## ScCu2Sn3 (P6/mmm)
MS-B86bl results
density of states within about 0.2 eV of the Fermi energy: 0.611 states/eV per atom

## Cu3In2Te2 (R-3m)
DFT-PBEsol results
density of states within about 0.2 eV of the Fermi energy: 0.258 states/eV per atom
modulus of rigidity (Hill average): 21.53 GPa
E_VRH: 54.49 GPa
elastic stiffness c11: 55.46 GPa
elastic stiffness c12: 26.23 GPa
elastic stiffness c13: 26.14 GPa

## PtCuAl6 (P4/mmm)
DFT-r2SCAN results
density of states within about 0.2 eV of the Fermi energy: 0.375 states/eV per atom

## A15 Nb3Si (Pm-3n), -0.5% uniaxial strain along [110]
DFT-r2SCAN results
density of states within about 0.2 eV of the Fermi energy: 1.284 states/eV per atom
strain energy: 0.215 meV atom⁻¹
uniaxial stress (+ tensile, − compressive): -0.925 GPa

## CaFe2Si2 (I4/mmm), [100] axis strained uniaxially by -1%
DFT (LDA) results
density of states within about 0.2 eV of the Fermi energy: 0.918 states/eV per atom
spin polarization near the Fermi level: -54.66 %
maximum atom-resolved spin moment: 1.369 Bohr magnetons

## CoPdAg2In (P3m1), +1.6% (0001) biaxial strain
TASK results
density of states within about 0.2 eV of the Fermi energy: 0.487 states/eV per atom
spin polarization near the Fermi level: -31.11 %
maximum atom-resolved spin moment: 2.210 Bohr magnetons

## Ti4AsInN2 (P-6m2)
DFT-r2SCAN results
density of states within about 0.2 eV of the Fermi energy: 0.472 states/eV per atom

## NiCo2Sn2 (P3m1)
DFT-PBEsol results
density of states within about 0.2 eV of the Fermi energy: 0.980 states/eV per atom
modulus of rigidity (Hill average): 67.28 GPa
E_VRH: 176.8 GPa
elastic stiffness c11: 262.0 GPa
elastic stiffness c12: 150.5 GPa
elastic stiffness c13: 69.55 GPa

## In4NP3 (R3m), +1% (0001) biaxial strain
BEEF-vdW results
remark: doubtful: the average over energy may be far from the value at the Fermi level itself, and can even change the other way
density of states within about 0.2 eV of the Fermi energy: 0.056 states/eV per atom

## MnSi2 (P6422)
DFT-HSE06 results
density of states within about 0.2 eV of the Fermi energy: 0.127 states/eV per atom
spin polarization near the Fermi level: 97.70 %
maximum atom-resolved spin moment: 1.375 Bohr magnetons

## TiMn2Ga (Fm-3m)
DFT-PBEsol results
remark: doubtful
density of states within about 0.2 eV of the Fermi energy: 0.557 states/eV per atom
mean magnitude of the group velocity on the Fermi surface: 1.937 10⁵ m/s
spin polarization near the Fermi level: -84.94 %
maximum atom-resolved spin moment: 1.766 Bohr magnetons

## VZn3 (Cmcm)
PBEsol+SOC results
density of states within about 0.2 eV of the Fermi energy: 0.603 states/eV per atom
maximum atom-resolved spin moment: 0.668 Bohr magnetons
highest atom-resolved orbital moment m_L in absolute value: 0.013 Bohr magnetons

## CoNiGe4 (R-3m), under an applied pressure of 7.5 GPa
DFT-PBEsol results
density of states within about 0.2 eV of the Fermi energy: 0.291 states/eV per atom

## VTi3C4 (I4/mmm)
DFT-PBEsol results
density of states within about 0.2 eV of the Fermi energy: 0.315 states/eV per atom
modulus of rigidity (Hill average): 203.6 GPa
E_VRH: 492.6 GPa
elastic stiffness c11: 591.4 GPa
elastic stiffness c12: 126.9 GPa
elastic stiffness c13: 128.4 GPa

## YHf2N3 (P-3m1), ε = +2% along [0001], all other strain components zero
DFT-HSE06 results
density of states within about 0.2 eV of the Fermi energy: 0.216 states/eV per atom
strain energy: 7.045 meV atom⁻¹
uniaxial stress (+ tensile, − compressive): 9.024 GPa

## Hf4InGeN2 (P-6m2)
BEEF-vdW results
density of states within about 0.2 eV of the Fermi energy: 0.388 states/eV per atom

## Au2Ag2Al (I4/mmm), at the lattice parameters of Pd2Ag2Al
r2SCAN+SOC results
density of states within about 0.2 eV of the Fermi energy: 0.250 states/eV per atom

## ScPtPd2 (P4/mmm), under an applied pressure of 10 GPa
MS-B86bl results
density of states within about 0.2 eV of the Fermi energy: 0.736 states/eV per atom
mean magnitude of the group velocity on the Fermi surface: 3.685 10⁵ m/s

## RhNiHg2 (P4/mmm)
DFT (LDA) results
density of states within about 0.2 eV of the Fermi energy: 0.308 states/eV per atom
mean magnitude of the group velocity on the Fermi surface: 5.884 10⁵ m/s

## MgRhPtAu (Pmmm)
SCAN results
density of states within about 0.2 eV of the Fermi energy: 0.925 states/eV per atom
mean magnitude of the group velocity on the Fermi surface: 3.980 10⁵ m/s

## NiSi2P3 (Imm2), [100] axis strained uniaxially by +3%
DFT-HSE06 results
density of states within about 0.2 eV of the Fermi energy: 0.150 states/eV per atom
uniaxial stress (+ tensile, − compressive): 4.459 GPa

## Cu3AsS4 (P-43m), +1% biaxial strain in the (111) plane
DFT-r2SCAN results
density of states within about 0.2 eV of the Fermi energy: 0.295 states/eV per atom
strain energy: 1.752 meV atom⁻¹
average in-plane stress (tensile positive): 1.434 GPa

## δ-AuSn
DFT (LDA) results
density of states within about 0.2 eV of the Fermi energy: 0.324 states/eV per atom
mean magnitude of the group velocity on the Fermi surface: 11.60 10⁵ m/s

## Pt2CoAl3 (P4/mmm), [110] axis strained uniaxially by +1.5%
DFT (LDA) results
density of states within about 0.2 eV of the Fermi energy: 0.599 states/eV per atom

## PdNiSn4 (P4/mmm), under an applied pressure of 4 GPa
LDA (VWN) results
density of states within about 0.2 eV of the Fermi energy: 0.430 states/eV per atom

## NbVAl6 (P4/mmm)
DFT-HSE06 results
density of states within about 0.2 eV of the Fermi energy: 0.102 states/eV per atom
modulus of rigidity (Hill average): 113.5 GPa
E_VRH: 265.8 GPa
elastic stiffness c11: 261.0 GPa
elastic stiffness c12: 97.54 GPa
elastic stiffness c13: 50.82 GPa

## Mo2W3C5 (Amm2), at the lattice parameters of Ta2W3C5
DFT-HSE06 results
density of states within about 0.2 eV of the Fermi energy: 0.124 states/eV per atom

## NbW5Mo2 (I4/mmm)
DFT-r2SCAN results
density of states within about 0.2 eV of the Fermi energy: 0.453 states/eV per atom

## Pd5Ag3 (Cmmm), [010] axis strained uniaxially by +0.8%
WC results
density of states within about 0.2 eV of the Fermi energy: 0.838 states/eV per atom

## Nb2MoPt (P4/mmm)
DFT-PBEsol results
density of states within about 0.2 eV of the Fermi energy: 0.908 states/eV per atom
mean magnitude of the group velocity on the Fermi surface: 3.906 10⁵ m/s
modulus of rigidity (Hill average): 67.41 GPa
E_VRH: 184.6 GPa
elastic stiffness c11: 324.7 GPa
elastic stiffness c12: 196.7 GPa

## A15 V3Sn (Pm-3n), +0.5% biaxial strain in the (001) plane
DFT-PBEsol results
density of states within about 0.2 eV of the Fermi energy: 1.556 states/eV per atom
strain energy: 0.043 meV atom⁻¹
average in-plane stress (tensile positive): 0.560 GPa

## PbGe9 (R3m)
GFN1-xTB (tight binding) results
density of states within about 0.2 eV of the Fermi energy: 0.088 states/eV per atom